Calculated properties

C3HAg2N3O3 (#15) / r²SCAN+rVV10 shifted to the HSE06 gap / refractive index n for 589 nm light polarised at 27° to the c axis 1.82 / real part of the refractive index at 589 nm with the electric field 33° off the a axis 2.13 / refractive index at 589 nm for light polarized along b 2.14
K3AlAs2 (#2) / r²SCAN+rVV10 / theoretical electronic band gap 0.83 eV
Zr4InC3 (#194) / r²SCAN / volume-normalised absorption cross-section of a small spherical particle in water over 400–700 nm 15 μm²/μm³ / volume-normalised absorption cross-section of a small spherical particle in water over 700–1350 nm 5.4 μm²/μm³
Ra2Os7O18 (#2) / r²SCAN / Os 5d electron count per atom (filled states) 5.6 / band center ε_5d − EF of occupied Os states -4.33 eV / O 2p electron count per atom (filled states) 4.9 / band center ε_2p − EF of occupied O states -5.30 eV
LiBaAlAs2 (#12) / r²SCAN / ⟨q_Bader⟩(Li) 0.86 e / ⟨q_Bader⟩(Ba) 1.37 e / ⟨q_Bader⟩(Al) 1.96 e / ⟨q_Bader⟩(As) -2.09 e
Au5Zn2 (#72) / r²SCAN / 5d-projected local density of states at the Fermi level per eV per gold atom 0.059 / 3d-projected local density of states at the Fermi level per eV per zinc atom 0.005
C7H11NO4S (#2) / r²SCAN+rVV10 / elastic stiffness C44 5.3 GPa / elastic stiffness C55 9.5 GPa / elastic stiffness C66 7.8 GPa / elastic stiffness C14 -0.1 GPa / elastic stiffness C15 -1.9 GPa / elastic stiffness C16 0.0 GPa
Li2AgAuI4 (I-42m) / r²SCAN+rVV10 / mn* parallel to the (001) plane 0.27 m_0 / electron mass parallel to the c-axis 0.31 m_0